First-principles data

crystal & space group & functional & elastic constant C13 [GPa] & elastic constant C33 [GPa] & elastic constant C44 [GPa] & Poisson's ratio (Hill average) & longitudinal speed of sound in a polycrystal [km/s] & transverse speed of sound in a polycrystal [km/s] \\
\hline
BaO$_4$Pb$_3$ & P$\bar{6}$2c, #190 & DFT-r2SCAN & 16.22 & 106.2 & 25.76 & 0.268 & 2.650 & 1.491 \\